PBE0-D3(BJ)//ωB97X-D3(BJ) gives the reactant complex of the gas-phase reaction Hf(N(CH3)2)3Cp + SiH3NHSiH3 → Hf(N(SiH3)2)(N(CH3)2)2Cp + HN(CH3)2 (singlet; second reactant: a molecular model of an imide bridge; surface modeled: silicon nitride) (remark: not checked against measurements) an enthalpy change from the free reactants at 298 K of -35.1 kJ mol⁻¹.
PBE0-D3(BJ)//ωB97X-D3(BJ) gives the product complex for the gas-phase ligand-exchange reaction IrF6 + Zn(C2H5)2 → Ir(C2H5)F5 + Zn(C2H5)F (quartet spin state) (remark: not checked against measurements; strong spin-orbit coupling is left out) an enthalpy change from the free reactants at 298 K of -340.1 kJ mol⁻¹.
ωB97M-V//ωB97X-D3(BJ) predicts that the reactant complex of the gas-phase ligand exchange Ru(C2H5)Cp(CO)2 + AlH(CH3)2 → RuHCp(CO)2 + Al(C2H5)(CH3)2 (singlet) (remark: not checked against measurements) has an enthalpy change from the free reactants at 298 K of -20.8 kJ mol⁻¹.
PBE0-D3(BJ)//ωB97X-D3(BJ) gives the pre-reaction complex of the gas-phase reaction MoCl5 + HOSiH2OSiH2OH → Mo(OSiH2OSiH2OH)Cl4 + HCl (doublet; second reactant: a molecular model of a pair of neighbouring silanols; surface modeled: silica) (remark: not checked against measurements) an enthalpy change from the free reactants at 298 K of -67.6 kJ mol⁻¹.
r2SCAN-D4//ωB97X-D3(BJ) gives the reactant complex of the gas-phase abstraction Ru(C6H6)(chd) + NH2 → Ru(cyclo[CH2CHCHCHCHCH])(C6H6) + NH3 (doublet; chd: 1,3-cyclohexadiene) (remark: not checked against measurements) an enthalpy change from the free reactants at 298 K of -9.3 kJ mol⁻¹.
r2SCAN-D4//ωB97X-D3(BJ) predicts that the reactant complex of the gas-phase reaction HfCpCl3 + Si(NH2)4 → Hf(NH2)CpCl2 + SiCl(NH2)3 (singlet; second reactant: a molecular model of an amino group; surface modeled: silicon nitride) (remark: not checked against measurements) has an enthalpy change from the free reactants at 298 K of -115.9 kJ mol⁻¹.
PW6B95-D3(BJ)//ωB97X-D3(BJ) gives the reactant complex of the gas-phase reaction WCl5 + Si(OCH3)(OSiH3)3 → W(OSi(OSiH3)3)Cl4 + CH3Cl (doublet; second reactant: a molecular model of a methoxy group; surface modeled: silica) (remark: not checked against measurements; strong spin-orbit coupling is left out) an enthalpy change from the free reactants at 298 K of -84.8 kJ mol⁻¹.
PBE0-D3(BJ)//ωB97X-D3(BJ) predicts that the reactant complex of the gas-phase reaction HfCp2Cl2 + Si(OH)2(OSiH3)2 → Hf(OSi(OH)(OSiH3)2)CpCl2 + CpH (singlet; second reactant: a molecular model of a geminal silanol; surface modeled: silica) (remark: not checked against measurements) has an enthalpy change from the free reactants at 298 K of -43.1 kJ mol⁻¹.